First-principles data

Q: What does transition-state theory on RPBE with PBEsol's prefactor give for an adsorbed Rh monomer at a type-B step (triangular microfacet) on Pd(111) (remark: the same calculation in r2SCAN+rVV10 missed its lab check on barriers; the adatom is metastable, as it's lower once it enters or rearranges the surface; the slab's magnetism may be an artefact; the prefactor is assumed, and may be tenfold off)?
A: The interlayer mass-transport rate per path, exchange mechanism, downward, at 25 °C is 1e+11 s⁻¹.

Q: What does HSE give for interstitial B in InAl3P4 (space group P-43m) (an ordered alloy, with the pure elements as reservoirs) (remark: a lower state may be missing; not checked against measurements)?
A: The defect formation energy at mid-gap is 3.50 eV, the lowest-formation-energy charge state at midgap is 1 e, the formation energy at the VBM for charge state +3 is 1.40 eV, the formation energy at the VBM for charge state +1 is 2.29 eV, the formation energy at the VBM for charge state 0 is 4.02 eV and the formation energy at the VBM for charge state -1 is 5.91 eV.

Task: estimate the r²SCAN-D4//ωB97X-D3(BJ) result for the gas-phase protolysis Mo(N(CH3)2)4 + (CH3)2NNH2 → Mo(CH3N(CH3)NH)(N(CH3)2)3 + HN(CH3)2 (remark: the same calculation in ωB97M-V missed its lab check on activation energies; part of the path wasn't followed, so the barrier may be higher).
Answer: enthalpy of activation at 298 K (singlet pathway, from separated reactants) 55.0 kJ mol⁻¹

Q: What does HSE06+rVV10 on r²SCAN+rVV10 geometries give for a single Ti atom on unsupported pristine trigonal-prismatic (1H) monolayer WSe2 at 4% equibiaxial tensile strain (remark: the same calculation in r2SCAN+rVV10 missed its lab check; at its deepest site the atom has taken the place of one W, which it pushed off)?
A: The E_ads at the most favorable site, referenced to the isolated atom, positive for binding is 3.98 eV.

Task: estimate the rev-vdW-DF2 result for HfH(NH2)Cl* dissociation into HfHCl* and NH2* on the Hf/N-terminated HfN(100) surface.
Answer: Hf-N separation at the saddle point for the dissociating bond 3.15 Å, absolute value of the transition-state imaginary frequency, frozen slab 201 cm^-1, Bader charge on the adsorbate in the transition state (net) -0.88 e and zero-point energy correction to the forward activation energy -0.02 eV

Q: What does r²SCAN give for a Zn atom (bonded to 4 O at 1.93 to 2.09 Å) in amorphous In-Ga-Zn-O (In:Ga:Zn = 1:3:6) (no defects, quench #5) (remark: such values missed their lab check; a learned potential made the glass)?
A: The C_Q(⁶⁷Zn) is 13.6 MHz and the asymmetry parameter η of the electric field gradient tensor is 0.15.

Task: estimate the rev-vdW-DF2 on r²SCAN+rVV10 geometries result for one Ca atom on free-standing monolayer h-BN with a four-atom hole (one N and its three neighbours) whose 6 rim atoms each carry one H (remark: not checked against measurements).
Answer: out-of-plane migration barrier through the layer from the landing site 1.21 eV

Task: estimate the rev-vdW-DF2 on r²SCAN+rVV10 geometries result for one Ar atom in vitreous La2Si2O7 (deepest energy well in a single cell, centered 2.63 Å from the closest atom of the undisturbed matrix, with a closest contact of 2.80 Å between Ar and O) (remark: not checked against measurements; a learned potential made the glass).
Answer: dissolution energy (referenced to the free gas, negative if favorable) 0.25 eV

Q: What does DD-r²SCAN give for a Zn–Hf defect pair (Zn_Al–Hf_Al) in sapphire (Al2O3) (ground-state structure at each charge state q) (remark: not checked against measurements)?
A: The lowest principal value of the force dipole tensor at defect charge q = 0 (positive when it dilates the crystal) is 22.3 eV, the median of the three elastic dipole tensor eigenvalues for the defect with charge 0 (positive when the crystal tends to expand) is 29.0 eV and the largest principal value of the elastic dipole tensor in charge state 0 (positive for lattice expansion) is 29.0 eV.

Task: estimate the r²SCAN result for Si3Ge (P-4m2) with Be on 2.08% of the Si sites (7.5×10²⁰ cm⁻³) (ordered alloy, periodic array of neutral dopants, site beside 2 Si and 2 Ge, at the undoped r2SCAN lattice, site symmetry mm2, no spin-orbit coupling) (remark: not checked against measurements; another form is close in energy, and other methods may prefer it).
Answer: p/NA 2

Task: estimate the r²SCAN result for an In atom (bonded to 5 O at 2.06 to 2.19 Å) in amorphous In-Ga-Zn-O (In:Ga:Zn = 1:2:1) (no defects, quench #5) (remark: such values missed their lab check, which had only other elements; a learned potential made the glass).
Answer: ¹¹⁵In NMR quadrupolar coupling parameter C_Q 329 MHz and asymmetry parameter η of the electric field gradient tensor 0.35

Q: What does PBEsol on HSE06 geometries give for a Mg–B defect pair (Mg_B–B_N) in h-BN (space group P6_3/mmc) (at the measured lattice, charge 0, spin 1/2, about C1 symmetry, nucleus: Mg with 3 N at 1.92 to 2.15 Å, part of the defect, 2.28 Å from the atom with the most spin)?
A: The ²⁵Mg nuclear quadrupole coupling constant is 18.4 MHz and the site spin magnetisation (Voronoi-cell integration) is 0.070 electrons.

Q: What does HSE06 ΔSCF on r²SCAN+rVV10 geometries give for a surface Cu atom (bonded to O, and to O of the adsorbate; 0.6 Å below the adsorbate-free surface's top heavy atom) beside intact adsorbed iPrOH on pristine Cu2O (111) facet (at a coverage of 0.81/nm²) (remark: its lab check passed, but had no case like this; another termination may be more stable; the surface is metastable, as it has a lower form; includes a rearrangement of the slab; less sure for a transition metal in a compound)?
A: The EB(Cu 2p3/2) − EB(substrate Cu 2p3/2) is 0.31 eV.

Task: estimate the HSE06 ΔSCF on r²SCAN+rVV10 geometries result for a C atom (in C4H12NO3Si; bonded to 3 H and C; one of 3 alike) of the adsorbed product of the step O-SiH2(NHtBu)* + O3 → O-SiH(NHtBu)(OOOH)* (earlier: SiH2(NHtBu)2 binds at O-H and loses NHtBu as tBuNH2) on α-cristobalite SiO2(101) with 4.9 single silanols per nm² (coverage 0.61 per nm²) (remark: its lab check passed, but had no case like this; the product may have lower forms).
Answer: binding energy Eb of the carbon 1s level with respect to the vacuum level of the surface without adsorbates (calibrated to one measured line) 290.26 eV

Task: estimate the rev-vdW-DF2 on r²SCAN+rVV10 geometries result for the reaction Ta-O + CH3OH → Ta-OCH3 + H-O of one molecule with one Ta-O bond in amorphous Ta2O5 (at one 1.84 Å bond picked as typical, with the attacked Ta bonded to 6 O, and the leaving O to 2 Ta at an angle of 145° to the bond) (remark: barely checked against measurements; a learned potential made the glass; other bonds change too; probably about 0.2 eV too low, to judge by coupled cluster on molecules; the search is unsure in glasses with a metal; includes the molecule's move from another atom, where it may react more easily; the attacked bond doesn't fully break; a higher saddle may lie on the way; the search may have missed a lower form).
Answer: ΔE‡ relative to the molecule's lowest minimum beside the bond 1.37 eV

Q: What does ωB97M-V//ωB97X-D3(BJ) give for the gas-phase ligand exchange Ru(dmpd)2 + AlCl3 → Ru(dmpd)Cl + Al(dmpd)Cl2 (dmpd: 2,4-dimethylpentadienyl) (remark: not checked against measurements)?
A: The molar reaction enthalpy ΔrH at T = 298 K is 140.8 kJ mol⁻¹, the ΔrG(100 °C, 1 bar) is 119.7 kJ mol⁻¹, the ΔrG(200 °C, 1 bar) is 115.5 kJ mol⁻¹, the ΔrG(300 °C, 1 bar) is 111.4 kJ mol⁻¹ and the ΔrG(400 °C, 1 bar) is 107.6 kJ mol⁻¹.

Q: What does G0W0@ωB97X-D3(BJ)//ωB97X-D3(BJ) give for gaseous Se(CF3) (name: (trifluoromethyl)selenium) (remark: not checked against measurements)?
A: The binding energy of the occupied level numbered 1 from the HOMO, degenerate sets counted once is 10.1 eV, the binding energy of the occupied level numbered 2 from the HOMO, degenerate sets counted once is 10.5 eV, the binding energy of the occupied level numbered 3 from the HOMO, degenerate sets counted once is 11.7 eV, the binding energy of the occupied level numbered 4 from the HOMO, degenerate sets counted once is 13.0 eV, the binding energy of the occupied level numbered 5 from the HOMO, degenerate sets counted once is 13.3 eV and the binding energy of the occupied level numbered 6 from the HOMO, degenerate sets counted once is 15.6 eV.

Q: What does HSE give for a vacancy–Ca defect pair (V_N–Ca_Al) in AlN (spin-polarized, total moment 0 μB at charge state +2 and 1 μB at charge state +1) (remark: such values missed their lab check)?
A: The ΔE_rel at q = +2, initial geometry q = +1 is 1.10 eV, the Huang–Rhys factor for lattice relaxation after the charge-state change +1 → +2, evaluated in charge state +2 is 30, the effective vibrational energy ħΩ of the charge +2 state along the +2/+1 configuration coordinate is 32 meV, the ΔE_rel at q = +1, initial geometry q = +2 is 1.22 eV, the Huang–Rhys factor for lattice relaxation after the charge-state change +2 → +1, evaluated in charge state +1 is 30 and the effective vibrational energy ħΩ of the charge +1 state along the +2/+1 configuration coordinate is 37 meV.

Q: What does r²SCAN-D4/SMD//B3LYP-D4 give for the aqueous cleavage of the Si-O bond of Si(OH)3-OH by F⁻ with NH4⁺ (associative alternative to the most favorable pathway found, 1 M etchant as a preformed complex, 3 added explicit waters) (remark: this method missed its lab check; a structure keeps a stray imaginary mode)?
A: The free energy of activation ΔG_act (25 °C, max. rise from reactants or any prior minimum) is 49.1 kJ mol⁻¹.

Q: What does rev-vdW-DF2 give for the reaction Si2Cl6* → SiCl2SiCl3* + Cl* on Ni/Si-terminated NiSi(111) precovered with 1.9 (EtCp) per nm² (in-plane cell area 1.54 nm²) (remark: this method missed its lab check on clean surfaces' barriers; the barrier may be too low, as DFT didn't follow the whole path)?
A: The activation barrier relative to the adsorbed reactant is 0.58 eV and the TS energy vs. gas-phase reactant is -0.02 eV.

Q: What does RPBE//rev-vdW-DF2 give for Cl transfer from adsorbed SiCl2CH3 to the Si/Ti-terminated C54-TiSi2(131) surface (unit cell with a < b < c) to give SiClCH3* and Cl*?
A: The activation barrier relative to the adsorbed reactant is 0.07 eV.

Q: What does optB86b-vdW on r²SCAN geometries give for Rh on B's site in NbB2 (space group P6/mmm) (remark: not checked against measurements)?
A: The Rh impurity formation energy, referenced to bulk Rh and bulk B is 1.78 eV.

Task: estimate the r²SCAN result for the 98 O atoms in amorphous In-Ga-Zn-O (In:Ga:Zn = 3:1:1) (no defects, quench #6) (remark: such values missed their lab check; a learned potential made the glass).
Answer: mean absolute ¹⁷O quadrupolar coupling constant C_Q over all sites 3.36 MHz, mean absolute ¹⁷O C_Q of the 43 OM3 sites (M = metal) 4.65 MHz and mean absolute ¹⁷O C_Q of the 55 OM4 sites (M = metal) 2.36 MHz

Task: estimate the PBEsol at r²SCAN's lattice result for a H–Si defect pair (H_i–Si_In) in CuAu-I ordered In0.5Ga0.5As (space group P-4m2) (In and Ga in alternate (001) planes (the real alloy is mostly random), charge 0, Cs symmetry, local vibrational mode: the 2nd highest of 5, a bend or wag of H across its bond to Si).
Answer: harmonic wavenumber for a supercell of 64 lattice sites with single-k-point sampling 830 cm^-1